Simulation summary

diamond NV⁻ (side Si, strain ε = (−1, −1, 0)%, ¹³C abundance 0.7%, ²⁹Si abundance 3.5%) was studied in PBE (216 sites) and PyCCE, where its Fermi contact hyperfine coupling a of ¹³C at C1 equals 140 MHz, its nuclear-spin quantum memories per color center equals 0.254, its spin dephasing time T2* equals 2.50 µs and its Hahn-echo coherence time T2 equals 1.36 ms.